- fcc Cu(110)-(1×1)-H surface (one adatom per cell), p(1×1) cell: DFT-r2SCAN (remark: the layer's order was imposed) d_Cu-H (mean, added atom–substrate bonds) 1.61 Å